Computed values

Crystal & Space group & Case & Functional & Remark & Result \\
\hline
Ca₄Po₃Te & Pm3̄m & +1.2% biaxial strain in the (001) plane & r2SCAN & - & calculated energy band gap 1.88 eV \\
Mo₂BGa & P6₃/mmc & - & r2SCAN+SOC & - & formation enthalpy -0.26 eV atom⁻¹ \\
magnesium antimonide MgSb₂ & Pna2₁ & - & HLE17 & - & calculated energy band gap 1.52 eV \\
magnesium cadmium zinc telluride MgCdZnTe₃ & R3m & - & LDA & - & V/N 31.5 Å³ per atom \\
K₂MgZnSTe₂ & Cm & - & DD-r2SCANH & - & calculated direct gap Eg,dir 3.838 eV \\
intermetallic SrAgLaIn & P4mm & - & HSE06 & doubtful & average Fermi velocity 4.065 10⁵ m/s \\
ZnCd₃SSeTe₂ & Cm & - & MACE-MPA-0 (machine-learned potential) & - & V/N 30.4 Å³ per atom \\
barium iridium tin oxide BaIrSnO₆ & P312 & on the lattice of BaIrGeO6 & PBEsol & - & DOS near EF (about ±0.2 eV) 0.397 states/eV per atom; spin polarisation of the electronic states near the Fermi level 43.99 %; largest single-site spin moment (m_max) 1.127 Bohr magnetons \\